DFT results

* Br2GeP2Si (C2): HSE06@PBE calculated band gap 1.38 eV
* NbCoPb (F-43m), (110) surface, 10.6 Å film: DFT (PBE) (remark: doubtful: the gap is so narrow that the bands may be crossed or inverted) calculated band gap 0.05 eV
* rock-salt SrO (Fm-3m): HSE06@PBE calculated band gap 5.04 eV [measured: band gap 5.7 eV]
* In2N4ScY (Pmm2): DFT (LDA) calculated band gap 1.26 eV
* BiGeSbSe4 (R3m), ultrathin sheet, 1 ML: rev-vdW-DF2 calculated band gap 0.00 eV
* chalcopyrite InLiTe2 (I-42d), (110) slab, d_slab = 11.5 Å: DFT (PBE) calculated band gap 1.65 eV [measured: bulk InLiTe2 (tetragonal, I-42d): band gap 1.5 eV (direct)]
* Al2GaInO6 (Cm): HSE06@PBE calculated band gap 4.38 eV
* 2H-Ge, (11-20) slab, d_slab = 6.0 Å, hydrogen termination: DFT (LDA) calculated band gap 1.99 eV
* BiKO3 (R-3c), (11-20) slab, d_slab = 6.0 Å: HSE06@PBE calculated band gap 1.27 eV [measured: bulk BiKO3 (phase not stated): band gap 2.04 eV]
* Bi-I, (0001) slab, d_slab = 11.6 Å: DFT (PBE) calculated band gap 0.00 eV [measured: bulk Bi (R-3m): smallest direct gap 0.01 eV (0 K, L-point gap of a semimetal, indirect band overlap)]
* SbBr3 (C2/m): PBEsol+D3(BJ) calculated band gap 2.12 eV
* Cl2KNa (R-3m), (11-20) slab, d_slab = 10.6 Å: revPBE calculated band gap 4.30 eV